Formula & Space group & Functional & Result & experiment \\
\hline
K3Tl2RhO6 & C2/m & DFT (r2SCAN) & occupation n_4d per Rh atom 7.2; Rh 4d-band center vs. VBM (occupied states) -2.23 eV; occupation n_2p per O atom 5.0; O 2p-band center vs. VBM (occupied states) -3.05 eV & - \\
CuCrF5 (copper chromium fluoride) & C2/m & r2SCAN+U & magnetization M 0.00 μ_B/atom & - \\
Nb6GaC4 (niobium gallium carbide) & Cmcm & DFT (r2SCAN) & elastic constant C44 105 GPa; elastic constant C55 156 GPa; elastic constant C66 198 GPa & - \\
MnSb2N4H8S4 & C2/c & r2SCAN+rVV10 & modulus of the antimony nuclear quadrupole coupling e²Qq/h 339 MHz; highest pure quadrupole resonance frequency of antimony 97.9 MHz & - \\
cesium pentatitanate (Cs2Ti5O11) & C2/m & DFT (r2SCAN) & average net Bader charge per Cs atom 0.88 e; average net Bader charge per Ti atom 2.30 e; average net Bader charge per O atom -1.21 e & - \\
C12H12O6P2 & P21/c & r2SCAN+rVV10 & computed band gap 3.19 eV & - \\
Ba2Pd6GaAs (barium palladium gallium arsenide) & R-3m & DFT (r2SCAN) & electric field gradient V_zz at Ba -5.18 ×10²¹ V/m²; asymmetry parameter of the electric field gradient at Ba 0.00; modulus of the barium nuclear quadrupole coupling e²Qq/h 29.6 MHz; highest pure quadrupole resonance frequency of barium 14.8 MHz; electric field gradient V_zz at Ga -15.8 ×10²¹ V/m²; asymmetry parameter of the electric field gradient at Ga 0.00 & - \\
zinc(II) oxide (ZnO) & R3m & DFT (r2SCAN) & in-plane (ab) hole effective mass 1.7 m_0; effective mass of holes in the c direction 2.6 m_0 & ZnO (phase not stated): hole mass = 0.59 m_e (along c, 1.6 K, magnetoreflection); ZnO (wurtzite, P63mc): hole mass = 0.59 m_e (in the basal plane, B valence band) \\
CsFePaO5 (cesium iron protactinium oxide) & C2/c & r2SCAN+U & ΔE to next VB (same spin) 0.04 eV & - \\
Ba-Au-In-Al compound Ba2Au3InAl4 & P-4m2 & DFT (r2SCAN) & unscreened Drude plasma frequency ħω_p 4.26 eV; minimum unscreened plasma energy over polarizations 2.71 eV; lowest plasmon energy 11.35 eV; Q_LSP (−ε′/ε″) at 633 nm 0.43; absorptance averaged over the solar spectrum in the opaque limit 38 %; visible transmittance T_vis at a film thickness of 10 nm 30 % & - \\
C14H14MnN10 & P21/c & r2SCAN+rVV10 & bulk elastic modulus 19 GPa & - \\
Ir-Zn compound IrZn5 & Cmmm & DFT (r2SCAN) & Re ε_r at 633 nm wavelength -3.8; imaginary permittivity ε″ at 633 nm 18 & - \\
Ag5O10P2 & P-1 & DFT (r2SCAN) & electric field gradient V_zz at P -1.99 ×10²¹ V/m²; asymmetry parameter of the electric field gradient at P 0.89 & - \\
Sc2Pt2GaGe3 (scandium platinum gallium germanide) & Cm & DFT (r2SCAN) & Im ε_inter at ħω = 3 eV 16; Im ε_inter at ħω = 5 eV 10 & - \\
Na5UO6 (sodium uranium oxide) & C2/m & DFT (r2SCAN) & volume 13.0 Å³ per atom & - \\
CuNbS2 (copper niobium sulfide) & P63/mmc & DFT (r2SCAN) & average net Bader charge per Cu atom 0.41 e; average net Bader charge per Nb atom 1.52 e; average net Bader charge per S atom -0.97 e & - \\
CaZrIr4Si4 & P4/mmm & DFT (r2SCAN) & electric field gradient V_zz at Ca -1.97 ×10²¹ V/m²; asymmetry parameter of the electric field gradient at Ca 0.00; modulus of the calcium nuclear quadrupole coupling e²Qq/h 1.95 MHz; highest pure quadrupole resonance frequency of calcium 0.417 MHz; electric field gradient V_zz at Zr -2.45 ×10²¹ V/m²; asymmetry parameter of the electric field gradient at Zr 0.00 & - \\
Sc6Ni5Cu & Cmmm & DFT (r2SCAN) & mean atoms-in-molecules (AIM) basin volume for Sc 10.9 Å^3; mean atoms-in-molecules (AIM) basin volume for Ni 20.7 Å^3; mean atoms-in-molecules (AIM) basin volume for Cu 20.3 Å^3 & - \\
Y6Te3Se2S & C2/m & r2SCAN+rVV10 & Re ε_r at 633 nm wavelength -3.8; imaginary permittivity ε″ at 633 nm 10 & - \\
Sc2C & R-3m & DFT (r2SCAN) & (ρλ)_max (worst transport axis) 113 ×10⁻¹⁶ Ω m²; current spin polarisation P -25 % & - \\
FePtCu & Imm2 & DFT (r2SCAN) & rigidity modulus 75.0 GPa; Young's modulus (Y) 200 GPa; Poisson's ratio ν 0.33; calculated density 13.2 g cm⁻³; inverse volume compressibility 198 GPa; universal anisotropy factor A_U 0.98 & - \\
Sr4Pt3Bi8 & P-4m2 & r2SCAN+rVV10 & (ρλ)_max (worst transport axis) 133 ×10⁻¹⁶ Ω m² & - \\
BiZnCoO5 (bismuth zinc cobalt oxide) & P21/c & r2SCAN+U & electron band mass 0.47 m_0 & - \\
potassium strontium orthophosphate (KSrPO4) & Pnma & hybrid DFT (HSE06) & computed band gap 7.10 eV & - \\
NbRuAs (niobium ruthenium arsenide) & F-43m & DFT (r2SCAN) & slope of E_g versus pressure -6.5 meV/GPa; computed ∂E_g/∂(ln V) 1.29 eV; inverse volume compressibility 198 GPa & - \\
C20H14N2O2 & P21/c & r2SCAN+rVV10 & volume 9.6 Å³ per atom & - \\
Ba-Pd-Sn compound Ba2Pd3Sn5 & Ibam & DFT (r2SCAN) & occupation n_5p per Ba atom 6.0; occupied Ba 5p band center relative to the Fermi level -13.59 eV; occupation n_4d per Pd atom 9.4; occupied Pd 4d band center relative to the Fermi level -3.15 eV; occupation n_5s per Sn atom 1.5; occupied Sn 5s band center relative to the Fermi level -7.26 eV & - \\
Ca4SbAsBr2 & P2/m & r2SCAN+rVV10 & electron band mass 0.46 m_0 & - \\
FrAt2 & C2/m & r2SCAN+rVV10 & electric field gradient V_zz at Fr 6.29 ×10²¹ V/m²; asymmetry parameter of the electric field gradient at Fr 0.22 & - \\
Mg2UO10P2 & C2/m & DFT (r2SCAN) & electric field gradient V_zz at Mg 1.99 ×10²¹ V/m²; asymmetry parameter of the electric field gradient at Mg 0.38; modulus of the magnesium nuclear quadrupole coupling e²Qq/h 9.60 MHz; highest pure quadrupole resonance frequency of magnesium 2.80 MHz; electric field gradient V_zz at U 65.6 ×10²¹ V/m²; asymmetry parameter of the electric field gradient at U 0.35 & - \\
Ra2ZnSb2 (radium zinc antimonide) & Ibam & r2SCAN+rVV10 & electron band mass 0.56 m_0 & - \\
Y-Pt-Ag compound Y3Pt8Ag & R3m & DFT (r2SCAN) & E_f -1.01 eV per atom & - \\